Simulation summary

Formula, Space group, System, Theory, Remark, Result, experimental value
CoFe, "P-3m1, No. 164", -, r²SCAN+rVV10, -, DOS within ~0.4 eV of EF 0.443 states/eV per atom; spin polarisation near the Fermi level -46.47 %; maximum atom-resolved spin moment 3.036 μB, CoFe (Pm-3m): ordered moment = 2.9 μB (for Fe)
Co2In2SbSn, "Cm, No. 8", -, r²SCAN-L, -, DOS within ~0.4 eV of EF 0.712 states/eV per atom, -
S3SbSc4Te, "Cm, No. 8", -, SG4, -, DOS within ~0.4 eV of EF 0.333 states/eV per atom, -
2H-TaS2, P63/mmc, "La substituting for Ta, 1 in 8", r²SCAN+D3(BJ), "doubtful: the cells may differ in a second way, such as a distortion that only some of them made, so their differences needn't come from the stated change", DOS within ~0.4 eV of EF 0.434 states/eV per atom, -
GaSb2Ti3Zr3, "P-62m, No. 189", -, HSE06 hybrid DFT, -, DOS within ~0.4 eV of EF 0.308 states/eV per atom, -
AuIn, "P6_3/mmc, No. 194", -, r²SCAN+SOC, -, DOS within ~0.4 eV of EF 0.396 states/eV per atom, -
IrNi2, I4/mmm, "Pt substituting for Ir, 20% Pt", DFT-LDA, -, DOS within ~0.4 eV of EF 1.776 states/eV per atom; spin polarisation near the Fermi level -2.59 %, -
Cr23C6, Fm-3m, -, OFR2, -, DOS within ~0.4 eV of EF 0.822 states/eV per atom, -
Hf7ZrN8, P-1, "neutral N vacancy (site 1 of 4), 32-atom cell", r2SCAN meta-GGA, -, DOS within ~0.4 eV of EF 0.302 states/eV per atom, -
α-Fe, -, "substitutional Sb atom, 1 in 32", DFT (PBEsol), -, DOS within ~0.4 eV of EF 0.900 states/eV per atom; spin polarisation near the Fermi level 31.09 %; total magnetization of the cell 66.08 μB; maximum atom-resolved spin moment 2.235 μB, -
Sc2Pd2Sn, R-3m, "neutral Sn vacancy, 35-atom cell", DFT (PBEsol), -, DOS within ~0.4 eV of EF 0.425 states/eV per atom, -
As5Sc4Ti, "I4/m, No. 87", "neutral As monovacancy (next to 5 Sc and 1 Ti), 40-atom cell", DFT-LDA, -, DOS within ~0.4 eV of EF 0.416 states/eV per atom, -
B4NbTi2, "Immm, No. 71", "neutral Nb monovacancy, 35-atom cell", optB88-vdW, -, DOS within ~0.4 eV of EF 0.425 states/eV per atom, -
GaSi2Ti5, "I4/mcm, No. 140", "neutral Ga-on-Ti antisite (11-fold site), 32-atom cell", HSE06 hybrid DFT, -, DOS within ~0.4 eV of EF 0.716 states/eV per atom, -
Al2SbZr5, "Fmmm, No. 69", "neutral Zr monovacancy (14-fold site), 32-atom cell", DFT (PBEsol), -, DOS within ~0.4 eV of EF 1.021 states/eV per atom, -
Au8Cu, "I4/mmm, No. 139", -, HSE06 hybrid DFT, -, DOS within ~0.4 eV of EF 0.235 states/eV per atom, -
Au6CuPd, "I4/mmm, No. 139", -, DFT-LDA, -, DOS within ~0.4 eV of EF 0.347 states/eV per atom, -
GaGeMn, "P4/nmm, No. 129", -, DFT-LDA, -, DOS within ~0.4 eV of EF 0.581 states/eV per atom; spin polarisation near the Fermi level 1.72 %; maximum atom-resolved spin moment 2.766 μB, "ordered moment = 1.66 μB (Cu2Sb type, for Mn, M(I) site)"
SeTa2, "P4/nmm, No. 129", "As incorporated on the Ta sublattice (14-fold site), 1 in 16", rVV10, -, DOS within ~0.4 eV of EF 0.612 states/eV per atom, -
MgS3Y2, "P-3m1, No. 164", "neutral S monovacancy (next to 6 Y), 24-atom cell", HSE12s, -, DOS within ~0.4 eV of EF 0.298 states/eV per atom, -
Ga6LaSc, "P4/mmm, No. 123", "neutral N interstitial, 32-atom cell", optB86b-vdW, -, DOS within ~0.4 eV of EF 0.454 states/eV per atom, -
Sc9Al3N2, P-3m1, -, AM05, -, DOS within ~0.4 eV of EF 0.771 states/eV per atom, -
CCoLa2Pd, "P4/mmm, No. 123", -, DFT-LDA, -, DOS within ~0.4 eV of EF 0.543 states/eV per atom, -
Bi4In8SSe3, "C222, No. 21", -, HISS, -, DOS within ~0.4 eV of EF 0.251 states/eV per atom, -
Ir6InAl, P4/mmm, "Au substituting for Ir (next to 4 In and 8 Ir), 1 in 24", HSE06 hybrid DFT, -, DOS within ~0.4 eV of EF 0.708 states/eV per atom, -
Pd3AuSn2Sb6, R-3, "neutral Pd-on-Sn antisite, 24-atom cell", r2SCAN meta-GGA, -, DOS within ~0.4 eV of EF 0.360 states/eV per atom, -
Hf3IrSb2Zr3, "P31m, No. 157", "Mo incorporated on the Zr sublattice, 1 in 9", HISS, -, DOS within ~0.4 eV of EF 0.428 states/eV per atom, -
Ni4O8Sr, "R-3m, No. 166", -, DFT (PBEsol), -, DOS within ~0.4 eV of EF 0.647 states/eV per atom; spin polarisation near the Fermi level 45.47 %; maximum atom-resolved spin moment 0.990 μB, -
Ba2LaTi3O9, P2/m, "Nb substituting for Ti (site 2 of 2), 1 in 6", DFT (PBEsol), -, DOS within ~0.4 eV of EF 0.243 states/eV per atom, -
Co12MoNb2Ta, "I4mm, No. 107", -, r2SCAN meta-GGA, -, DOS within ~0.4 eV of EF 0.800 states/eV per atom, -
CNb2, "P-3m1, No. 164", "Ge incorporated on the Nb sublattice, 1 in 18", BLYP, -, DOS within ~0.4 eV of EF 0.469 states/eV per atom, -
Hf3VC2As2, P3m1, "neutral As vacancy (next to 6 Hf), 32-atom cell", r²SCAN+SOC, -, DOS within ~0.4 eV of EF 0.399 states/eV per atom, -